First-principles data

| crystal | space group | system | functional | remark | result | experiment |
|---|---|---|---|---|---|---|
| rhombohedral Nb<sub>2</sub>CS<sub>2</sub> | R-3m, no. 166 | - | r2SCAN+rVV10 | - | density ρ 5.44 g/cm^3; crystal binding energy relative to isolated atoms 6.53 eV atom⁻¹; total density of states (TDOS) at E<sub>F</sub> 0.31 per eV per atom | - |
| α-tungsten monoboride | I4<sub>1</sub>/amd, no. 141 | - | r²SCAN | - | modulus of rigidity (G) 220.8 GPa; modulus of elasticity 550 GPa | WB (β, orthorhombic Bf CrB-type, Cmcm): Young's modulus = 608 GPa |
| trigonal LaMg<sub>3</sub>N<sub>3</sub> | P-31m, no. 162 | - | HSE | - | computed minimum direct band gap 2.70 eV | - |
| orthorhombic CsFeWO<sub>5</sub> | C222<sub>1</sub>, no. 20 | - | GGA-PBE | - | total magnetic moment per atom 0.0 μB per atom | - |
| Ta5NbMn6C2 | I41md | - | r²SCAN | - | maximum local magnetic moment 3.19 μ_B; saturation magnetization 0.26 T; abs((N_↑ − N_↓)/(N_↑ + N_↓)) at E<sub>F</sub> 12 %; energy of the lowest non-ferromagnetic order relative to the ferromagnetic state -90 meV per magnetic atom | - |
| orthorhombic Li<sub>2</sub>PaSe<sub>3</sub> | Immm, no. 71 | - | r2SCAN+rVV10 | - | cell volume per atom 23 Å³ per atom | - |
| cubic Cu<sub>3</sub>Mg<sub>4</sub>ThO<sub>12</sub> | Im-3, no. 204 | - | r²SCAN | the magnetic order is undecided | total magnetic moment per atom 0.1 μB per atom | - |
| Na₈UP | P4/nmm | - | r²SCAN | - | enthalpy of formation -0.2 eV atom⁻¹ | - |
| O3-NaTiO<sub>2</sub> | - | bands: r2scan, kelvin: 600 | r2SCAN+DMFT on the frontier bands at 600 K, paramagnetic | - | E<sub>g</sub> (paramagnetic, frontier-band DMFT) 2.3 eV; lasting local magnetic moment from dynamical mean-field theory for the frontier bands 1 μ_B; single-axis instantaneous local moment (frontier-band DMFT) 1 μ_B | - |
| monoclinic Fe<sub>2</sub>OBr<sub>4</sub> | C2/m, no. 12 | transition: Néel | r2SCAN+U+rVV10 fit to orders | - | θ<sub>CW</sub> (fit to energies of magnetic configurations) -840 K | - |
| orthorhombic KNiO<sub>2</sub> | Cmcm, no. 63 | - | r2SCAN+rVV10 | - | cell volume per atom 17 Å³ per atom | - |
| orthorhombic Cs<sub>3</sub>BaCa<sub>2</sub>Bi<sub>3</sub> | Pmmn, no. 59 | - | r2SCAN+rVV10 | - | cell volume per atom 48 Å³ per atom | - |
| Sr₂MnWO₆ | P2₁/c | - | GGA-PBE | - | total magnetic moment per atom 0.0 μB per atom | - |
| rhombohedral Li<sub>3</sub>Mg<sub>3</sub>Cu | R3m, no. 160 | - | r²SCAN | - | total magnetic moment per atom 0.0 μB per atom | - |
| orthorhombic LiCaSb | Pnma, no. 62 | - | r2SCAN+rVV10 | - | total magnetic moment per atom 0.0 μB per atom | - |
| rock salt yttrium phosphide | Fm-3m, no. 225 | - | r²SCAN | - | density ρ 4.34 g/cm^3; crystal binding energy relative to isolated atoms 5.62 eV atom⁻¹; total density of states (TDOS) at E<sub>F</sub> 0.073 per eV per atom | density = 4.32 g/cm³ (X-ray), cohesive energy = 1051 kJ/mol (heats of formation) |
| hexagonal Cr<sub>2</sub>NH | P6<sub>3</sub>/mmc, no. 194 | - | r²SCAN | - | cell volume per atom 7 Å³ per atom | - |
| BiIrS | P213 | - | r2SCAN+D3 | - | enthalpy of formation -0.4 eV atom⁻¹ | - |
| monoclinic Nd<sub>2</sub>FeOs<sub>3</sub>B<sub>4</sub> | C2, no. 5 | - | GGA-PBE | 4f levels left out | computed band gap E<sub>g</sub> 0.0 eV | - |
| monoclinic CuMnMoO<sub>5</sub> | C2/c, no. 15 | - | r2SCAN+U | - | enthalpy of formation -1.6 eV atom⁻¹ | - |
| trigonal CsLi<sub>3</sub>Hg<sub>2</sub>S<sub>4</sub> | P3m1, no. 156 | - | r2SCAN+rVV10 | - | total magnetic moment per atom 0.0 μB per atom | - |
| LiCuO2 | C2/m | - | r²SCAN | - | r2SCAN-calculated ε<sub>inf</sub> 6.51 | - |
| rhombohedral LiSmS<sub>2</sub> | R-3m, no. 166 | - | r²SCAN | - | density ρ 4.28 g/cm^3; signed distance to the hull of all other phases (positive above) -11 meV/atom | - |
| AgYSe2 | P-3m1 | - | GGA-PBEsol | - | enthalpy of formation -1.2 eV atom⁻¹ | - |
| rhombohedral Ir<sub>3</sub>Se<sub>8</sub> | R-3, no. 148 | - | r²SCAN | - | bulk modulus 96 GPa | - |
| orthorhombic strontium bromide | Pnma, no. 62 | - | r²SCAN | - | computed band gap E<sub>g</sub> 5.2 eV | - |
| monoclinic La<sub>2</sub>MgFeO<sub>6</sub> | C2/m, no. 12 | - | r2SCAN+U | - | density ρ 6.30 g/cm^3; signed distance to the hull of all other phases (positive above) 13 meV/atom | - |
| monoclinic CuAs<sub>2</sub>F<sub>7</sub> | Cm, no. 8 | - | r2SCAN+rVV10 | - | cell volume per atom 15 Å³ per atom | - |
| KMgBr3 | R3m | - | r²SCAN | - | computed band gap E<sub>g</sub> 4.0 eV | - |
| cubic NaSrBi<sub>6</sub> | Fm-3m, no. 225 | - | r2SCAN+rVV10 | - | computed band gap E<sub>g</sub> 0.0 eV | - |
| orthorhombic Sr<sub>2</sub>CdP<sub>2</sub> | Cmc2<sub>1</sub>, no. 36 | - | r²SCAN | - | cell volume per atom 27 Å³ per atom | - |
| monoclinic Na<sub>2</sub>LiScO<sub>2</sub>(N<sub>3</sub>)<sub>2</sub> | C2/m, no. 12 | compare: mixture | GGA-PBEsol | - | volume V from the PBE functional revised for solids (PBEsol) 11.42 Å³ per atom; E<sub>form</sub> at the PBEsol level -1.066 eV atom⁻¹ | - |